DFT results

Task: estimate the LDA result for a (010) slab of TaMn2B4 (Immm) (film thickness 7.8 Å).
Answer: E_vac − EF 4.93 eV

Task: estimate the r²SCAN result for a (100) slab of LaCu2GaSn (P4/nmm) (film thickness 6.6 Å) (remark: doubtful: the cells may differ in a second way, such as a distortion that only some of them made, so their differences needn't come from the stated change).
Answer: E_vac − EF 3.84 eV